Compound & Symmetry & System & Method & Result \\
\hline
Ag5Al2 & I4/mmm & at 7.5 GPa & r²SCAN & density 9.042 g/cm³; mean distance to the nearest neighbour 2.683 Å; shortest distance from Al to its first shell of neighbours 2.660 Å; longest distance from Al to its first shell of neighbours 2.671 Å; change in volume -5.807 % \\
Ti4AuHgC2 & P-6m2 & - & r²SCAN & density 8.887 g/cm³; mean distance to the nearest neighbour 2.320 Å; lattice constant a 3.093 Å; lattice constant c 13.83 Å; mean distance from the Ti site to its 3 nearest neighbours 2.124 Å \\
Ti4Pt5Pd & P4/mmm & - & r²SCAN & density 13.87 g/cm³; mean distance to the nearest neighbour 2.743 Å; lattice constant a 2.805 Å; lattice constant c 19.37 Å; mean distance from the Ti site to its 12 nearest neighbours 2.771 Å \\
Mg2PbH6 & P-31m & - & HSE06 & density 3.821 g/cm³; mean distance to the nearest neighbour 2.001 Å; lattice constant a 5.128 Å; lattice constant c 4.998 Å; mean distance from the H site to its 2 nearest neighbours 1.958 Å \\
VNiSi3 & Cmmm & - & r²SCAN & density 4.543 g/cm³; mean distance to the nearest neighbour 2.274 Å; lattice constant a 3.802 Å; lattice constant b 20.20 Å; lattice constant c 3.691 Å; mean distance from the V site to its 14 nearest neighbours 2.914 Å \\
TaNb6WC4 & P3m1 & - & r²SCAN & density 9.691 g/cm³; mean distance to the nearest neighbour 2.182 Å; lattice constant a 3.122 Å; lattice constant c 19.70 Å; mean distance from the W site to its 3 nearest neighbours 2.135 Å \\
Sr3Pd3Ga2Sn & Imm2 & - & r²SCAN & density 6.665 g/cm³; mean distance to the nearest neighbour 2.804 Å; lattice constant a 8.737 Å; lattice constant b 13.03 Å; lattice constant c 7.358 Å \\
VMoS2Se2 & C2/m & - & r2SCAN+rVV10 & density 5.374 g/cm³; mean distance to the nearest neighbour 2.407 Å; lattice constant a 13.54 Å; lattice constant b 3.257 Å; lattice constant c 5.653 Å; β of the conventional cell 113.8 ° \\
ZrTa5Si4 & P4/m & - & r²SCAN & density 11.46 g/cm³; mean distance to the nearest neighbour 2.552 Å; lattice constant a 6.787 Å; lattice constant c 3.487 Å; mean distance from the Zr site to its 4 nearest neighbours 2.692 Å \\
NbNiCo2 & P4/mmm & - & PBEsol & density 9.611 g/cm³; mean distance to the nearest neighbour 2.529 Å; lattice constant a 3.643 Å; lattice constant c 3.509 Å; mean distance from the Nb site to its 12 nearest neighbours 2.544 Å \\
C12H12Se4 & C2/m & at 4.5 GPa & HSE06+D3 & density 2.861 g/cm³; mean distance to the nearest neighbour 1.241 Å; mean distance from the Se site to its first shell of neighbours 1.848 Å \\
In4GaN2As3 & Cm & - & r²SCAN & density 6.108 g/cm³; mean distance to the nearest neighbour 2.293 Å; lattice constant a 21.11 Å; lattice constant b 3.892 Å; lattice constant c 5.333 Å; β of the conventional cell 104.0 ° \\